Computed values

crystal; space group; system; theory; remark; result
Pd2Au3In2; C2/m; -; PBEsol; -; electronic density of states near the Fermi level (within about 0.2 eV) 0.303 states/eV per atom
SrPuO4; R-3m; (11-20) surface, 7.8 Å film; PBEsol; doubtful; "electronic density of states near the Fermi level (within about 0.2 eV) 0.671 states/eV per atom; spin polarisation near the Fermi level 100 %"
InGeTe2; R-3m; (11-20) face, 6.4 Å thin film; LDA; -; electronic density of states near the Fermi level (within about 0.2 eV) 0.378 states/eV per atom
Mg3Zr4; I4/mmm; (101) face, 9.1 Å thin film; HSEsol; -; electronic density of states near the Fermi level (within about 0.2 eV) 0.769 states/eV per atom
RuCoGaGe; F-43m; (110) face, 10.4 Å thin film; HSE06; -; electronic density of states near the Fermi level (within about 0.2 eV) 0.324 states/eV per atom
PdAuSnBi; P3m1; (11-20) face, 6.4 Å thin film; r2SCAN; doubtful; electronic density of states near the Fermi level (within about 0.2 eV) 0.679 states/eV per atom
SrAuP; I-4m2; -; HSE06; -; electronic density of states near the Fermi level (within about 0.2 eV) 0.088 states/eV per atom
TiNi2Al5; I4/mmm; (100) face, 3.9 Å thin film; PBEsol; -; electronic density of states near the Fermi level (within about 0.2 eV) 0.831 states/eV per atom
TiTaGe; I4/mmm; (001) face, 14.1 Å thin film; LDA; -; electronic density of states near the Fermi level (within about 0.2 eV) 0.738 states/eV per atom
C40 TiSi2; -; (0001) face, 4.4 Å thin film; HSE03; -; electronic density of states near the Fermi level (within about 0.2 eV) 0.531 states/eV per atom
CoNiCu6; P3m1; (11-20) face, 3.7 Å thin film; HSE06; -; "electronic density of states near the Fermi level (within about 0.2 eV) 0.251 states/eV per atom; spin polarisation near the Fermi level -3.44 %; maximum local spin moment 2.089 Bohr magnetons"
Ga8Al3; C2/m; (100) face, 4.3 Å thin film; r2SCAN; doubtful; electronic density of states near the Fermi level (within about 0.2 eV) 0.446 states/eV per atom